## monoclinic ordered Ge₀.₅Si₀.₅O₂ (P2₁/c, #14)
PET-MAD-S 1.6+D3(BJ) (machine-learned potential) results
volume: 8.5 Å³/atom

## trigonal NbS₇SeW₃ (P3m1, #156), +0.8% uniaxial strain along [11-20]
r2SCAN+D3(BJ) results
mean transverse strain: -0.154 %

## hexagonal Co₃Ge₂SiTi₃ (P6̄, #174), +1.5% biaxial strain in the (10-10) plane, other dimensions held
GGA-PBEsol results
mean distance to the nearest neighbour: 2.420 Å
shortest distance from Si to its first shell of neighbours: 2.303 Å
longest distance from Si to its first shell of neighbours: 2.594 Å

## trigonal Co₈NiRu (P3m1, #156)
PET-OMat-S (machine-learned potential) results
formation energy: 0.05 eV/atom

## In₄SSeTe₂, 2D sheet, -0.75% uniaxial strain along a shortest lattice vector
GGA-PBE results
remark: doubtful
ionization potential: 5.26 eV

## trigonal AlAs₆GaIn₄ (P3m1, #156)
DFT-LDA results
lowest optical phonon at the zone centre (negative if imaginary): 30.86 cm⁻¹

## CaMgAsBr (Pmm2)
GGA-PBE results
lattice constant a: 4.585 Å
lattice constant b: 4.762 Å
lattice constant c: 6.140 Å
density: 2.715 g/cm³
mean distance to the nearest neighbour: 2.707 Å
shortest distance from Ca to its first shell of neighbours: 2.824 Å

## tetragonal Cl₂LuO₂Sc (P4mm, #99)
PBE+D3(BJ) results
static dielectric constant: 38.7

## CuCr2Mn2O8 (Cmce)
PBE+U results
volume: 11.5 Å³/atom

## rhombohedral InKS₂ (R3̄m, #166), +1.5% biaxial strain in the (0001) plane
GGA-PBE results
electron effective mass: 0.22 m_e

## orthorhombic BaO₆PbZr₂ (Pmm2, #25)
DFT-LDA results
volume: 14.3 Å³/atom

## trigonal ordered W₀.₅Mo₀.₅N (P3m1, #156), +1% uniaxial strain along [11-20]
GGA-PBE results
volume: 11.9 Å³/atom

## rhombohedral Co₃PtS₂Si (R3̄m, #166), at 15 GPa
GGA-PBEsol results
lattice constant a: 4.770 Å
lattice constant c: 12.81 Å
density: 9.161 g/cm³
mean distance to the nearest neighbour: 2.229 Å
shortest distance from Co to its first shell of neighbours: 2.136 Å
longest distance from Co to its first shell of neighbours: 2.136 Å

## orthorhombic CuO₆Sn₂Zn₃ (Pmm2, #25), at 6 GPa
PBE+D3(BJ) results
lattice constant a: 3.208 Å
lattice constant b: 10.60 Å
lattice constant c: 4.386 Å
density: 6.604 g/cm³
mean distance to the nearest neighbour: 1.976 Å

## BrC₂IY₂, 2D sheet, +2% uniaxial strain along a shortest lattice vector, other dimensions held
GGA-PBE results
calculated band gap: 0.00 eV

## trigonal AlCaCuSb₂ (P3m1, #156), -0.75% biaxial strain in the (0001) plane
SevenNet-0 (machine-learned potential) results
energy relative to the unstrained cell: 0.791 meV/atom
mean in-plane stress, positive in tension: -0.654 GPa